Relaxed structures from a DFT study of the reaction Sb2(g) → Sb2* (adsorption of a growth species) on clean GaAs(111)B-2×2

They can include metastable forms and reference structures, such as a clean host or a free molecule. Learned potentials proposed many of the starting structures, and made any amorphous part.

A slab (As48Ga36H18Sb2), relaxed in r2SCAN+rVV10 with the first 45 atoms held:
104
Lattice="13.834 0 0 6.917 11.9806 0 0 0 27.5" pbc="T T F"
H 3.171 0.087 6
H 5.406 1.204 6
H 12.173 2.704 6
H 10.088 4.08 6
H 12.323 5.197 6
H 5.256 6.697 6
H 17.005 8.073 6
H 5.406 9.191 6
H 12.173 10.691 6
As 4.611 0 6.51
As 11.528 3.994 6.51
As 4.611 7.987 6.51
H 11.528 0 7.4
H 1.153 1.997 7.4
H 8.07 1.997 7.4
H 4.611 3.994 7.4
H 8.07 5.99 7.4
H 14.987 5.99 7.4
H 11.528 7.987 7.4
H 8.07 9.984 7.4
H 14.987 9.984 7.4
Ga 4.611 0 8.97
Ga 11.528 0 8.97
Ga 1.153 1.997 8.97
Ga 8.07 1.997 8.97
Ga 4.611 3.994 8.97
Ga 11.528 3.994 8.97
Ga 8.07 5.99 8.97
Ga 14.987 5.99 8.97
Ga 4.611 7.987 8.97
Ga 11.528 7.987 8.97
Ga 8.07 9.984 8.97
Ga 14.987 9.984 8.97
As 0 0 9.785
As 6.917 0 9.785
As 3.458 1.997 9.785
As 10.375 1.997 9.785
As 6.917 3.994 9.785
As 13.834 3.994 9.785
As 3.459 5.99 9.785
As 10.376 5.99 9.785
As 6.917 7.987 9.785
As 13.834 7.987 9.785
As 10.376 9.984 9.785
As 17.293 9.984 9.785
Ga 3.506 2.007 12.217
Ga 10.423 1.988 12.217
Ga 6.857 4 12.205
Ga 3.492 5.981 12.229
Ga 10.417 6.004 12.228
Ga 13.804 7.988 12.202
Ga 10.416 9.971 12.228
Ga 17.327 9.995 12.23
Ga 20.69 11.976 12.205
Ga 6.906 0.016 12.257
Ga 13.822 3.977 12.256
Ga 6.883 7.987 12.269
As 9.21 3.996 12.847
As 9.21 11.979 12.846
As 16.13 7.987 12.901
As 9.239 0.015 13.042
As 2.322 3.979 13.042
As 5.769 2.004 13.135
As 12.686 1.99 13.137
As 5.76 5.988 13.146
As 12.703 5.985 13.101
As 9.224 7.987 13.068
As 12.701 9.988 13.103
As 19.595 9.986 13.146
Ga 2.283 0.005 15.205
Ga 9.201 3.99 15.205
Ga 16.118 7.988 15.281
Ga 9.384 0.017 15.526
Ga 2.468 3.977 15.525
Ga 12.586 1.83 15.625
Ga 5.672 2.166 15.622
Ga 5.631 5.842 15.638
Ga 12.659 5.995 15.572
Ga 9.262 7.986 15.563
Ga 12.657 9.981 15.576
Ga 19.469 10.134 15.638
As 4.494 0.026 16.223
As 1.182 1.927 16.195
As 8.101 2.068 16.195
As 11.411 3.971 16.225
As 8.076 5.901 16.21
As 15.046 5.998 16.205
As 15.045 9.977 16.205
As 8.079 10.073 16.211
As 18.335 7.988 16.285
As 11.554 7.986 16.403
As 11.48 0.005 16.761
As 4.563 3.987 16.759
As 1.583 1.26 18.518
As 8.5 2.734 18.519
As 10.641 4.052 18.548
As 8.481 5.232 18.531
As 15.75 6.115 18.549
As 15.746 9.861 18.549
As 8.485 10.742 18.532
As 10.643 11.932 18.546
As 17.431 7.989 18.569
Sb 11.562 7.973 19.026
Sb 14.22 7.986 19.75

A slab (As48Ga36H18Sb2), relaxed in r2SCAN+rVV10 with the first 45 atoms held:
104
Lattice="13.834 0 0 6.917 11.9806 0 0 0 27.5" pbc="T T F"
H 3.171 0.087 6
H 5.406 1.204 6
H 12.173 2.704 6
H 10.088 4.08 6
H 12.323 5.197 6
H 5.256 6.697 6
H 17.005 8.073 6
H 5.406 9.191 6
H 12.173 10.691 6
As 4.611 0 6.51
As 11.528 3.994 6.51
As 4.611 7.987 6.51
H 11.528 0 7.4
H 1.153 1.997 7.4
H 8.07 1.997 7.4
H 4.611 3.994 7.4
H 8.07 5.99 7.4
H 14.987 5.99 7.4
H 11.528 7.987 7.4
H 8.07 9.984 7.4
H 14.987 9.984 7.4
Ga 4.611 0 8.97
Ga 11.528 0 8.97
Ga 1.153 1.997 8.97
Ga 8.07 1.997 8.97
Ga 4.611 3.994 8.97
Ga 11.528 3.994 8.97
Ga 8.07 5.99 8.97
Ga 14.987 5.99 8.97
Ga 4.611 7.987 8.97
Ga 11.528 7.987 8.97
Ga 8.07 9.984 8.97
Ga 14.987 9.984 8.97
As 0 0 9.785
As 6.917 0 9.785
As 3.458 1.997 9.785
As 10.375 1.997 9.785
As 6.917 3.994 9.785
As 13.834 3.994 9.785
As 3.459 5.99 9.785
As 10.376 5.99 9.785
As 6.917 7.987 9.785
As 13.834 7.987 9.785
As 10.376 9.984 9.785
As 17.293 9.984 9.785
Ga 13.79 0.004 12.203
Ga 3.486 2.018 12.217
Ga 10.407 1.993 12.227
Ga 6.88 3.993 12.204
Ga 3.51 5.965 12.231
Ga 10.41 6 12.23
Ga 13.79 7.998 12.193
Ga 10.417 9.952 12.231
Ga 17.325 10.001 12.227
Ga 6.874 0.001 12.256
Ga 13.82 4.011 12.257
Ga 6.902 7.976 12.269
As 16.138 7.982 12.847
As 9.218 11.974 12.846
As 9.219 3.99 12.903
As 9.208 0.006 13.047
As 5.752 2.006 13.095
As 12.691 2.006 13.105
As 2.311 3.992 13.082
As 5.781 5.976 13.146
As 12.694 6.014 13.096
As 9.228 7.976 13.095
As 5.772 9.988 13.118
As 12.69 9.975 13.137
Ga 16.148 7.967 15.206
Ga 9.238 11.962 15.204
Ga 9.234 3.973 15.283
Ga 16.159 11.964 15.536
Ga 12.689 1.974 15.58
Ga 5.67 2.128 15.561
Ga 2.5 3.999 15.586
Ga 5.702 5.801 15.638
Ga 12.618 6.137 15.562
Ga 9.419 7.949 15.606
Ga 12.586 9.817 15.626
Ga 19.58 10.016 15.597
As 1.237 1.911 16.213
As 8.053 2.048 16.208
As 11.492 4.037 16.218
As 15.038 6.05 16.195
As 18.365 7.945 16.217
As 15.03 9.875 16.218
As 8.147 10.034 16.212
As 11.452 11.968 16.202
As 8.128 5.898 16.278
As 11.506 0.024 16.405
As 4.615 3.958 16.761
As 11.543 7.956 16.762
As 3.759 0 18.524
As 1.564 1.212 18.538
As 15.412 6.727 18.518
As 17.584 7.954 18.536
As 15.487 9.247 18.543
As 8.519 10.725 18.533
As 7.798 2.728 18.55
As 11.041 4.587 18.561
As 8.581 5.12 18.566
Sb 11.445 0.007 19.026
Sb 10.169 2.336 19.768

A slab (As48Ga36H18Sb2), relaxed in r2SCAN+rVV10 with the first 45 atoms held:
104
Lattice="13.834 0 0 6.917 11.9806 0 0 0 27.5" pbc="T T F"
H 3.171 0.087 6
H 5.406 1.204 6
H 12.173 2.704 6
H 10.088 4.08 6
H 12.323 5.197 6
H 5.256 6.697 6
H 17.005 8.073 6
H 5.406 9.191 6
H 12.173 10.691 6
As 4.611 0 6.51
As 11.528 3.994 6.51
As 4.611 7.987 6.51
H 11.528 0 7.4
H 1.153 1.997 7.4
H 8.07 1.997 7.4
H 4.611 3.994 7.4
H 8.07 5.99 7.4
H 14.987 5.99 7.4
H 11.528 7.987 7.4
H 8.07 9.984 7.4
H 14.987 9.984 7.4
Ga 4.611 0 8.97
Ga 11.528 0 8.97
Ga 1.153 1.997 8.97
Ga 8.07 1.997 8.97
Ga 4.611 3.994 8.97
Ga 11.528 3.994 8.97
Ga 8.07 5.99 8.97
Ga 14.987 5.99 8.97
Ga 4.611 7.987 8.97
Ga 11.528 7.987 8.97
Ga 8.07 9.984 8.97
Ga 14.987 9.984 8.97
As 0 0 9.785
As 6.917 0 9.785
As 3.458 1.997 9.785
As 10.375 1.997 9.785
As 6.917 3.994 9.785
As 13.834 3.994 9.785
As 3.459 5.99 9.785
As 10.376 5.99 9.785
As 6.917 7.987 9.785
As 13.834 7.987 9.785
As 10.376 9.984 9.785
As 17.293 9.984 9.785
Ga 13.782 0.001 12.199
Ga 3.5 2.019 12.224
Ga 10.418 1.973 12.227
Ga 6.867 3.996 12.201
Ga 3.502 5.967 12.227
Ga 10.412 6.001 12.225
Ga 13.795 7.986 12.2
Ga 10.413 9.969 12.223
Ga 17.332 10.006 12.226
Ga 6.904 0.014 12.263
Ga 13.815 3.99 12.268
Ga 6.88 7.987 12.262
As 2.299 0.002 12.842
As 9.216 3.987 12.85
As 16.14 7.984 12.85
As 9.217 7.986 13.049
As 9.231 -0.001 13.086
As 5.768 2.007 13.128
As 12.689 1.987 13.134
As 2.313 3.992 13.082
As 5.772 5.98 13.139
As 12.688 5.998 13.12
As 5.77 9.996 13.128
As 12.695 9.985 13.103
Ga 9.219 3.971 15.211
Ga 16.164 7.98 15.212
Ga 9.226 11.978 15.2
Ga 9.287 7.985 15.538
Ga 9.403 0.008 15.593
Ga 12.603 1.819 15.618
Ga 5.683 2.156 15.611
Ga 2.499 3.974 15.585
Ga 5.67 5.839 15.628
Ga 12.661 6.025 15.6
Ga 12.653 9.927 15.574
Ga 19.501 10.134 15.611
As 4.523 0.015 16.208
As 1.202 1.917 16.195
As 8.1 2.057 16.205
As 11.448 3.963 16.2
As 8.111 5.897 16.203
As 15.056 6.044 16.19
As 18.379 7.993 16.215
As 15.053 9.905 16.203
As 8.103 10.067 16.199
As 11.525 7.982 16.491
As 4.608 3.987 16.773
As 18.437 11.972 16.773
As 1.593 1.24 18.516
As 8.469 2.737 18.52
As 10.706 4.054 18.519
As 8.546 5.232 18.521
As 15.345 6.732 18.513
As 17.605 8.015 18.527
As 15.411 9.195 18.521
As 8.517 10.725 18.523
As 10.664 11.965 18.53
Sb 11.48 8.046 19.195
Sb 12.792 5.81 19.74

A slab (As48Ga36H18Sb2), relaxed in r2SCAN+rVV10 with the first 45 atoms held:
104
Lattice="13.834 0 0 6.917 11.9806 0 0 0 27.5" pbc="T T F"
H 3.171 0.087 6
H 5.406 1.204 6
H 12.173 2.704 6
H 10.088 4.08 6
H 12.323 5.197 6
H 5.256 6.697 6
H 17.005 8.073 6
H 5.406 9.191 6
H 12.173 10.691 6
As 4.611 0 6.51
As 11.528 3.994 6.51
As 4.611 7.987 6.51
H 11.528 0 7.4
H 1.153 1.997 7.4
H 8.07 1.997 7.4
H 4.611 3.994 7.4
H 8.07 5.99 7.4
H 14.987 5.99 7.4
H 11.528 7.987 7.4
H 8.07 9.984 7.4
H 14.987 9.984 7.4
Ga 4.611 0 8.97
Ga 11.528 0 8.97
Ga 1.153 1.997 8.97
Ga 8.07 1.997 8.97
Ga 4.611 3.994 8.97
Ga 11.528 3.994 8.97
Ga 8.07 5.99 8.97
Ga 14.987 5.99 8.97
Ga 4.611 7.987 8.97
Ga 11.528 7.987 8.97
Ga 8.07 9.984 8.97
Ga 14.987 9.984 8.97
As 0 0 9.785
As 6.917 0 9.785
As 3.458 1.997 9.785
As 10.375 1.997 9.785
As 6.917 3.994 9.785
As 13.834 3.994 9.785
As 3.459 5.99 9.785
As 10.376 5.99 9.785
As 6.917 7.987 9.785
As 13.834 7.987 9.785
As 10.376 9.984 9.785
As 17.293 9.984 9.785
Ga 13.791 0.001 12.198
Ga 3.501 2.019 12.223
Ga 10.41 1.987 12.225
Ga 6.862 3.994 12.202
Ga 3.501 5.971 12.227
Ga 10.418 6.011 12.227
Ga 13.779 7.987 12.202
Ga 10.418 9.963 12.223
Ga 17.327 9.995 12.225
Ga 6.89 0 12.267
Ga 13.82 4.008 12.263
Ga 6.903 7.973 12.263
As 2.302 0 12.842
As 9.211 3.998 12.851
As 16.128 7.983 12.851
As 9.228 0 13.065
As 5.769 2.005 13.133
As 12.693 2 13.103
As 2.315 3.992 13.075
As 5.768 5.982 13.138
As 12.686 5.999 13.139
As 9.232 7.989 13.075
As 5.776 9.981 13.103
As 12.686 9.976 13.134
Ga 2.302 0.001 15.2
Ga 9.205 4.01 15.212
Ga 16.122 7.973 15.212
Ga 9.266 0.001 15.56
Ga 12.647 1.946 15.574
Ga 5.651 2.153 15.618
Ga 2.486 4.003 15.577
Ga 5.681 5.832 15.627
Ga 12.599 6.149 15.628
Ga 9.403 7.978 15.576
Ga 12.567 9.829 15.619
Ga 19.565 10.036 15.574
As 4.517 0.001 16.202
As 1.212 1.93 16.2
As 8.087 2.079 16.19
As 11.426 4.009 16.211
As 8.11 5.938 16.206
As 15.029 6.044 16.206
As 18.343 7.973 16.212
As 15.002 9.904 16.191
As 8.13 10.052 16.2
As 11.517 0 16.488
As 4.594 3.996 16.772
As 11.511 7.985 16.772
As 3.738 0.001 18.523
As 1.575 1.241 18.524
As 8.534 2.676 18.511
As 10.631 3.963 18.527
As 8.514 5.278 18.519
As 15.431 6.703 18.52
As 17.547 8.018 18.527
As 15.451 9.31 18.512
As 8.494 10.74 18.524
Sb 11.585 0.003 19.192
Sb 8.995 -0.001 19.744
